DFT results

hexagonal lanthana, defect pair of a nitrogen atom occupying an oxygen lattice site and interstitial hydrogen; r2SCAN (remark: the host may rearrange around N_O–H_i(+2)); metastable (3+/2+) thermodynamic transition level above the valence band edge: 0.66 eV; metastable (2+/+) thermodynamic transition level above the valence band edge: 0.98 eV
Y₄C₇ (space group P2₁/c), aluminum atom occupying a carbon lattice site, Wyckoff position 4e at (0.3, 0.65, 0.24); r2SCAN with HSE06 band edges; zero-phonon energy for electron capture at a centre of charge 0: 0.85 eV; lattice relaxation energy for electron capture by the 0 charge state: 0.32 eV; ⟨ħω⟩ (e⁻ capture, initial q = 0): 51 meV; Huang–Rhys factor (lower bound) for electron capture in the 0 charge state: 6.3; classical barrier height Eb for radiationless electron capture at defect charge 0: 0.22 eV; peak photon energy emitted if electron capture by the 0 charge state is radiative: 0.53 eV
α-gallium nitride, defect pair of a calcium atom occupying a gallium lattice site and a lithium atom occupying a gallium lattice site; HSE06 (remark: the host may rearrange around Ca_Ga–Li_Ga(+1)); complex binding energy for Fermi level at the valence band maximum (positive = bound): 1.68 eV
orthorhombic magnesium germanium nitride, magnesium-site vacancy; r2SCAN with HSE06 band edges; (-/2-) thermodynamic transition level above the valence band edge: 2.07 eV; (-/2-) thermodynamic transition level below the conduction band edge: 2.07 eV
Mg3Si6P8 (space group P4332), S on P's site, site 24e at 0.11 0.14 0.38; r2SCAN with HSE06 band edges; (+/-) thermodynamic transition level above the valence band edge: 2.04 eV; (+/-) thermodynamic transition level below the conduction band edge: 0.65 eV
half-Heusler ScPtSb, neutral scandium-site vacancy, in the scandium-rich limit; r2SCAN; formation energy without structural relaxation: 4.17 eV
fcc aluminum, vacancy-mediated chromium diffusion on the aluminum sublattice; r2SCAN (remark: The lowest form has the vacancy as far from the guest as the definition allows, so they may repel, and be kept together only by the definition); migration barrier for 3D diffusion: 1.40 eV; highest TS energy among impurity hops: 1.40 eV; Arrhenius activation energy for diffusion: 2.14 eV; vacancy formation energy: 0.79 eV; binding energy of the solute-vacancy pair (positive when bound): 0.05 eV; vs experimental value: Al (phase not stated): activation energy of diffusion 253 kJ/mol (for Cr, 859 to 922 K, radiotracer)
(100)-oriented Sb₃O₄Cl surface (space group P2/c), half a plane of Cl termination above Sb, from the bulk band edges; HSE06; conduction band minimum below the vacuum level: 3.4 eV
Cu₂AlBSe₄ (space group I-4), silicon atom occupying a boron lattice site, defect formation energy minimized over growth conditions; r2SCAN with HSE06 band edges; E_form (EF at midgap): 1.42 eV
Cu₂VSe₄ (space group P-42m); r2SCAN+rVV10; single-layer total magnetization: 0.82 μB per formula unit; layer thickness between outermost atomic planes: 2.73 angstrom; relaxation strain of the exfoliated layer: 0.0 %; bulk interlayer spacing: 5.31 angstrom; shortest distance between atoms in adjacent layers: 3.68 angstrom
CoSeO₃·H₂O (space group P2₁/c); r2SCAN+U+rVV10; energy above the convex hull: 8 meV/atom; density ρ: 3.93 g/cm^3
Ba7Ga4Sb9 (space group Pmmn), (010) surface, ending in Ba over Sb and 2 Sb; r2SCAN+rVV10; specific surface energy: 0.6 J/m2
Sr₂FePtO₆ (space group P2₁/c); r2SCAN+U; mean atomic volume: 12 A^3/atom
(001)-oriented scandium(III) telluride surface (space group Immm), half a plane of Te termination above Sc, from the bulk band edges; r2SCAN+rVV10; VBM depth below vacuum: 5.4 eV
(111)-oriented La₃MgO surface (space group Pm-3m), half a plane of O termination above La₃Mg; r2SCAN+rVV10; specific surface energy: 1.1 J/m2
(010)-oriented HgCdTe₂ surface (space group Pmn2₁), CdTe termination above CdTe, from the bulk band edges; HSE06; conduction band minimum below the vacuum level: 4.8 eV
iridium triarsenide (space group Im-3), tin atom occupying an arsenic lattice site; DD-RSH-CAM; (0/-) thermodynamic transition level above the valence band edge: 0.00 eV; (0/-) thermodynamic transition level below the conduction band edge: 0.51 eV
(100)-oriented Cu₂HgSnTe₂Se₂ surface (space group C2), half a plane of Cu termination above TeSe; r2SCAN+rVV10; specific surface energy: 0.4 J/m2
beryllium sulfide (space group P-3m1); HSE06; theoretical monolayer band gap: 4.83 eV
(101)-oriented tetragonal zirconium oxysulfide surface, S termination above O; r2SCAN; ESS − EV (filled surface states): 0.15 eV; mean of the two principal surface stresses (tension positive): 4.1 N/m
(010)-oriented orthorhombic silicon diarsenide surface (space group Pbam), As termination above 2 As, from the bulk band edges; r2SCAN+rVV10; conduction band minimum below the vacuum level: 4.0 eV
zinc blende gallium arsenide, strontium atom occupying a gallium lattice site, defect formation energy minimized over growth conditions; r2SCAN with HSE06 band edges; defect formation energy ΔHD,q (q = 0, EF = EV): 2.93 eV; defect formation energy ΔHD,q (q = -1, EF = EV): 3.43 eV
(310)-oriented Zn₂VO(PO₄)₂ surface (space group I4cm), O termination above O, O and ZnOP, from the bulk band edges; HSE06; VBM depth below vacuum: 8.6 eV
(0001)-oriented Ba₆NiPd surface (space group P-31c), half a plane of Pd termination above 3 Ba; r2SCAN; mean of the two principal surface stresses (tension positive): -0.2 N/m